Within r²SCAN+rVV10, the reaction SiH4(g) → SiH3* + H* (dissociative adsorption) at neighbouring atoms of two dimers in one row (bare Si and bare Si) on otherwise H-covered Si(001)-2×1 (2.36 nm² cell) is found to have a zero-point energy correction to the adsorption energy before reaction of 0.02 eV and a difference in zero-point energy between the product and the separated reactants (product minus reactants) of 0.05 eV. Within r²SCAN+rVV10, the reaction O-SiH(NMe2)2* + H → O-SiH(NMe2)* + HNMe2 (ligand's removal by a hydrogen atom; following O-H* + SiH(NMe2)3 → O-SiH(NMe2)2* + HNMe2; the grafted Si is bonded to one O of the surface) on α-cristobalite SiO2(101) with 4.9 single silanols per nm² (1.63 nm² cell) is found to have a zero-point energy correction to the adsorption energy before reaction of 0.06 eV and a ZPE(separated products) − ZPE(separated reactants) of 0.22 eV. Within r²SCAN+rVV10, the reaction GeCl2(g) → GeCl2* (addition to dangling bonds; the Ge atom bridges the two sites) at the two atoms of one dimer (bare Ge and bare Ge) on hydrogen-passivated (2×1) reconstruction of the silicon (001) surface, outside the reaction site (periodic surface cell, 2.36 nm²) (remark: one of the step's bonds has already formed) is found to have a zero-point energy correction to the adsorption energy before reaction of 0.03 eV. The reaction O-H* + GaEt3 → O-GaEt2* + C2H6 (first ligand exchange) on hydroxylated monoclinic HfO2(-111), with 2.3 terminal OH and 2.3 bridging OH per nm² (1.31 nm² cell) was studied in r²SCAN+rVV10, where its zero-point energy correction to the adsorption energy before reaction equals 0.00 eV. Within r²SCAN+rVV10, the reaction SiCl3CH3(g) → SiCl2CH3* + Cl* (dissociative adsorption) at two neighbouring atoms of a step's edge (bare C and bare C) on otherwise H-covered 4H-SiC(0001) with bilayer steps (2.62 nm² cell) is found to have a zero-point energy correction to the adsorption energy before reaction of 0.01 eV and a difference in zero-point energy between the product and the separated reactants (product minus reactants) of 0.08 eV. The reaction SiH4(g) → SiH3* + H* (dissociative adsorption; SiH3 goes to the Ga adatom and H to the Ga rest atom) at an adatom and the nearest rest atom (bare Ga and bare Ga) on clean GaN(0001) 2x2, Ga adatom model (periodic surface cell, 1.05 nm²) was studied in r²SCAN+rVV10, where its zero-point energy correction to the adsorption energy before reaction equals 0.03 eV. Within r²SCAN+rVV10, the etch step HF(g) → F (on 1 In) + H (on 1 O) (HF splitting its H-F bond, starting over In and O) on amorphous InGaZnO4 surface with 6.9 OH nm⁻² (1.16 nm^2 surface supercell) (remark: one patch of a glass that a learned potential made; the surface is metastable, as it has a lower form) is found to have a zero-point correction to the adsorption energy before reaction of 0.08 eV and a reaction ZPE change, ΔZPE_rxn (product minus separated reactants) of 0.11 eV.